formula, case, theory, remark, result
free-standing (011) slab of nonpolar orthorhombic (Pbcn) Hf₀.₅Zr₀.₅O₂ with 3 cation layers, "indexed on a 4.9 × 5.7 × 5.2 Å cell, Hf and Zr in alternate planes, bare", one-shot HSE06 on r2SCAN+rVV10 orbitals and geometries, this method missed its lab check; it may have no barrier to the lower form; only metastable; the k-mesh can miss a band edge, "ionisation energy (from the bulk band edge, face with the higher vacuum level) 7.89 eV; ionisation energy (from the bulk band edge, face with the lower vacuum level) 7.46 eV"
a free-standing (-101) film of 16 cation layers cut from monoclinic (P21/c) HfO2, bare, one-shot HSE06 on r2SCAN+rVV10 orbitals and geometries, this method missed its lab check; the k-mesh can miss a band edge, "ionisation energy (from the bulk band edge, mean of both faces) 7.72 eV"
"freestanding ZrO₂ membrane with (011) faces and 16 cation layers, derived from the monoclinic P21/c polymorph", bare, r2SCAN+rVV10, not checked against measurements; the k-mesh can miss a band edge, ionisation energy (mean of both faces) 6.30 eV; electron affinity (mean of both faces) 2.13 eV; theoretical band gap (counting any surface states) 4.2 eV